Crystal & Space group & Case & Functional & Remark & Result \\
\hline
uncovered (0001) face of cobalt & - & surface Co atom (bonded to 9 Co, and to Cl of the adsorbate; 0.1 Å above the adsorbate-free surface's top heavy atom; one of 5 alike) beside the adsorbed product of the step TiCl4 → TiCl3* + Cl*, 1.19 nm⁻² coverage & PBEsol ΔSCF on r2SCAN+rVV10 geometries & its lab check passed, but had no case like this; its calibration, in a metal, may not carry over; the product may have lower forms; about the mean of a spin-split line & binding energy of the Co 2p3/2 photoemission line (zero at the Fermi level, calibrated using one measured line) 778.14 eV \\
tetragonal MoSi$_{2}$ & I4/mmm & migration of the chlorine interstitial, (001)-plane migration, highest saddle, Cl onto a Si site with Si pushed out, Cl neighbouring 3 Si and 3 Mo, Si displaced from lattice positions & DFT (r2SCAN) & - & smallest ħω of the three localized Cl modes in a rigid host lattice 29 meV; energy quantum of the second-highest of the three localised chlorine vibrations with the host held fixed 34 meV; energy of the highest of the three local vibrational modes of Cl in a frozen host lattice 35 meV \\
amorphous form of In$_{2}$O$_{3}$ & - & O atom (neighbours In at 2.08 Å (which has 5 O), In at 2.17 Å (6 O), In at 2.20 Å (6 O), In at 2.58 Å (6 O)), defect-free quenched configuration #5, spectral broadening 1 eV, measured ZnO peak used as the energy calibration standard & LAK with a full core hole on r2SCAN geometries & such values missed their lab check; a learned potential made the glass & oxygen K-edge XAS onset (0.25 Mb cross-section threshold) 531.34 eV; centroid energy of the O K-edge absorption spectrum between 528 and 548 eV 537.80 eV; energy of the 1st of 2 peaks in the oxygen K-edge X-ray absorption spectrum 533.5 eV; photon energy of O K-edge absorption peak 2 of 2 537.9 eV \\
Hf–N bond cleavage in HfF$_{3}$-NH$_{2}$ (a cluster model of the oxidized hafnium nitride surface) by F⁻ in aqueous solution & - & explicit solvation by 3 further H2O, 1 mol dm⁻³ etchant, mechanism in which the metal first coordinates the new ligand & LC-ωPBE-D3(BJ)/SMD//B3LYP-D4 & this method missed its lab check; the metal has fewer neighbors than in many solids, so may react far more easily than its film; the metal may hold too few waters; ωB97M-V's barriers on metals are below measured ones & activation free energy at 25 °C (largest rise from the reactants or any earlier minimum) 56.6 kJ mol⁻¹; log10 of the Eyring rate constant per bond (s⁻¹) at 25 °C and 1 M etchant 2.9 \\
In-Ga-Zn oxide (amorphous, 2:1:3 metal atomic ratio) & - & O atom (bonded to 1 Ga and 3 Zn; 3.08 Å from the defect) at interstitial H (charge +1; as a hydroxyl; nearest metals Zn at 2.3 Å, Zn at 2.5 Å, Zn at 2.5 Å, Zn at 2.6 Å and Ga at 2.8 Å) & LAK on r2SCAN geometries & such values missed their lab check; a learned potential made the glass & ¹⁷O quadrupolar coupling constant C_Q 2.63 MHz \\
amorphous Ga-Zn-O with Ga:Zn = 5:1 & - & Ga atom (bonded to 5 O; 1.92 Å from the defect) at an O vacancy (charge +2; the missing O was bonded to 3 Ga; nearest metals Ga at 1.9 Å, Ga at 2.2 Å, Ga at 2.3 Å, Ga at 3.0 Å and Ga at 3.5 Å) & HSE06 on r2SCAN geometries & such values missed their lab check; a learned potential made the glass; the sign means little, as η is near 1 & ⁷¹Ga NMR quadrupolar coupling parameter C_Q 15.6 MHz \\
a shorted capacitor of polar (Pca21) HfO2 (001) between V-ended VN(111) electrodes & - & 8 cation planes thick, rock-salt VN strained to fit the film, abrupt single-domain model, polarization counted from cubic fluorite & r2SCAN+rVV10 & not checked against measurements & electric field across the film thickness (negative when opposing the polarisation) 2.9 MV/cm \\
interstitial H close to the interface of HfO$_{2}$ on the In-terminated (001) surface of InP & - & 1.3 Å into the InP from interface 2, the lower cation-terminated (001) face of InP against HfO2, bonded to 1 O at charge +1, bonded to 1 Hf + 1 In at charge -1 & hybrid DFT (HSE06) & one site in one model; one charge is only metastable; its depth differs with its charge; this method missed its lab check & (+1/-1) charge transition level above the a-HfO$_{2}$ VBM 3.54 eV; depth of the (+1/-1) defect level below the conduction band edge of amorphous HfO$_{2}$ 2.01 eV \\
Ti-site-substituted CaTiO$_{3}$ in the perovskite structure (1 Ce per 8 f.u.) & - & unstressed P1 phase & DFT (PBEsol) & not checked against measurements & lowest zone-centre optical mode frequency (40-atom cell, LO–TO splitting neglected) 82 1/cm; ω$_{max}$(Γ) (optical modes, 40-atom cell, no LO-TO splitting) 776 1/cm \\
product complex of the gas-phase protolysis Rh(CH2CHCHCH2)Cp + CH3OH → Rh(CH2CHCHCH2)(CH3O) + CpH & - & spin singlet & ωB97X-D3(BJ) & - & S − S(separated reactants) at 298 K and 1 bar -162.6 J/(mol K); sum of Hirshfeld charges on the atoms of the first reactant 0.27 e \\
zinc-blende BN & - & point defect Ni$_{\mathrm{B}}$, charge 0, spin 3/2, about Td symmetry, nucleus: N with 3 B at 1.53 Å and 1 Ni at 1.79 Å, 1.79 Å from the atom with the most spin, mean of 4 alike & hybrid DFT (HSE06) & - & principal component of A(¹⁴N) with the smallest absolute value 2.09 MHz; principal component of A(¹⁴N) with the second-largest magnitude 2.09 MHz; largest-magnitude principal value of the ¹⁴N hyperfine tensor 13.7 MHz; core-polarization contribution to the ¹⁴N isotropic hyperfine coupling constant -4.20 MHz \\
the reaction Ru(acac)2(CO)2* → Ru(CH3C(O)CHC(CH2)O)(acac)(CO)2* + H* on Ru(0001) precovered with 5.7 CO per nm² & - & 1.59 nm² cell, acac: acetylacetonate & RPBE//rev-vdW-DF2 & the reactant is unbound in this method, so this means little & activation barrier relative to the adsorbed reactant 0.03 eV \\
In-Ga-Zn oxide (amorphous, 5:1:6 metal atomic ratio) & - & O atom (bonded to 2 In, 1 Ga and 1 Zn at 1.82 to 2.19 Å), defect-free, melt-quenched sample 7 & LAK on r2SCAN geometries & such values missed their lab check; a learned potential made the glass; the sign means little, as η is near 1 & ¹⁷O quadrupolar coupling constant C_Q -1.95 MHz \\
ferroelectric Pca2_1 HfO$_{2}$(001) film sandwiched between Mo(110) electrodes under short-circuit conditions & - & 8 cation planes thick, bcc Mo strained to fit the film, abrupt single-domain model, polarization counted from cubic fluorite, with 1/2 O removed for each outermost cation at its top interface & TASK on r2SCAN+rVV10 geometries & not checked against measurements & difference in average electron barrier height of the two interfaces (polarization up minus down) -0.81 eV \\
amorphous Ga-Zn-O with Ga:Zn = 1:2 & - & Zn atom (bonded to 4 O at 1.90 to 2.02 Å), defect-free, melt-quenched sample 4 & r2SCAN with semicore states & such values missed their lab check; a learned potential made the glass & nuclear quadrupole coupling constant C_Q of ⁶⁷Zn 28.8 MHz \\
rearranged form of bare monoclinic HfO2(001) & - & recoil ejection of O from the surface, kick along the outward normal to the O atom, which has 4 O-Hf bonds to the surface and lies 2.13 Å below the highest atom, 1.06 nm² cell at 0 K & DFT (r2SCAN) & not checked against measurements & energy required to fully detach neutral O without re-optimisation of any atomic positions 9.70 eV \\